Calculated properties

bare Ru(0001) surface, C atom (in C5O5W; bonded to O and W, and to 3 Ru of the surface) of the adsorbed product of the step W(CO)6 → W(CO)5* + CO*, coverage 0.99 per nm² | r2SCAN+rVV10 (remark: the product may have lower forms) | length of the C–O bond: 1.23 angstrom | length of the C–W bond: 2.20 angstrom | d_min(C_ads–Ru_surf): 2.05 angstrom | largest C(adsorbate)–Ru(surface) bond distance: 2.58 angstrom | height above the topmost non-hydrogen atom of the adsorbate-free surface: 1.7 angstrom
bare Cu(100), C atom (bonded to O and Mo; one of 4 alike) of intact adsorbed Mo(CO)6, coverage 0.99 per nm² | r2SCAN+rVV10 (remark: at best metastable, as a reacted form is lower) | length of the C–O bond: 1.14 angstrom | length of the C–Mo bond: 2.00 angstrom | height above the topmost non-hydrogen atom of the adsorbate-free surface: 3.9 angstrom
pristine GaN(10-10), C atom (in C6O5W; bonded to O and W; one of 4 alike) of reacted W(CO)6 (split into C6O5W (on Ga and N) and O (on Ga)), coverage 1.01 per nm² | r2SCAN+rVV10 (remark: other products may be lower) | length of the C–O bond: 1.14 angstrom | length of the C–W bond: 2.03 angstrom | height above the topmost non-hydrogen atom of the adsorbate-free surface: 3.3 angstrom
Mo(110) surface with a 1/2 ML (2×1) oxygen overlayer in threefold sites, C atom (in C4H9O; bonded to O and 3 C) of reacted Hf(OtBu)4 (split into C12H27HfO3 (on O) and C4H9O (on Mo)), coverage 0.55 per nm² | r2SCAN+rVV10 (remark: other products may be lower) | length of the C–O bond: 1.48 angstrom | minimum bond distance r_min(C–C): 1.51 angstrom | longest C–C bond length: 1.52 angstrom | height above the topmost non-hydrogen atom of the adsorbate-free surface: 2.0 angstrom
wurtzite ZnO(10-10) hydroxylated to 3.0 terminal and 3.0 bridging OH plus 3.0 adsorbed H2O per nm², C atom (in C5HF6O2; bonded to O and 2 C; one of 2 alike) of reacted hexafluoroacetylacetone (enol) (split into C5HF6O2 (on Zn) and H (on O)), coverage 0.75 per nm² | r2SCAN+rVV10 (remark: other products may be lower) | length of the C–O bond: 1.26 angstrom | minimum bond distance r_min(C–C): 1.39 angstrom | longest C–C bond length: 1.54 angstrom | height above the topmost non-hydrogen atom of the adsorbate-free surface: 1.4 angstrom